DFT results

Calculations on the reaction N-H* + SiH2(NEt2)2 → N-SiH(NEt2)2* + H2 (SiH2(NEt2)2 = bis(diethylamino)silane) on a-Si3N4 surface bearing 4.3 NH2 groups and 4.3 NH groups per nm² (lateral cell area 2.33 nm², under 10 Pa of gas) with transition-state theory on HSE06-D3(BJ)//r²SCAN+rVV10 (remark: r2SCAN+rVV10 missed its lab check on sticking probabilities; its edge-sharing tetrahedra may be unusually reactive; one patch of a glass that a learned potential made; the slab has a lower form; with estimated vibrations) yield a log10 of the net rate per site in s⁻¹, ignoring competing reactions (150 °C) of -7.0, a log10 of the net rate per site in s⁻¹, ignoring competing reactions (250 °C) of -6.2, a log10 of the net rate per site in s⁻¹, ignoring competing reactions (350 °C) of -5.6 and a log10 of the net rate per site in s⁻¹, ignoring competing reactions (450 °C) of -5.2.
Calculations on the reaction [C2H5S]* + Hf(NMe2)4 → NMe2* + [C2H5S]Hf(NMe2)3 (Hf(NMe2)4 = tetrakis(dimethylamido)hafnium) at a full inhibitor layer of diethyl sulfide (bound by Et2S → C2H5S* + C2H5*; 2.7 per nm²) on bare (110) face of tungsten (lateral cell area 1.48 nm², under 10 Pa of gas) with transition-state theory on optB88-vdW//r²SCAN+rVV10 (remark: not checked against measurements; from a constrained structure, not a true saddle; the constraint may raise the top; with estimated vibrations) yield a log10 of the net rate per site in s⁻¹, ignoring competing reactions (150 °C) of -21.6, a log10 of the net rate per site in s⁻¹, ignoring competing reactions (250 °C) of -18.6 and a log10 of the net rate per site in s⁻¹, ignoring competing reactions (350 °C) of -16.6.